Simulation summary

a mean-field microkinetic model on rev-vdW-DF2 (worse than guessing on published processes) gives thermal ALD of Cu on the (111) surface of Cu with an Cu(P(CH3)3)(acac) pulse then a H2 pulse (doses: 10 Pa for 2 s then 100 Pa for 10 s, with 5 s purges, acac: acetylacetonate) (remark: this model missed its lab check; the model has no sink for the precursor's carbon, so any that stays limits growth; unlimited, CVD-like growth from an endless supply of gas) a net growth per cycle of copper at a deposition temperature of 100 °C of 30000 atoms/nm², a net growth per cycle of copper at a deposition temperature of 200 °C of 41000 atoms/nm² and a net growth per cycle of copper at a deposition temperature of 300 °C of 1200 atoms/nm².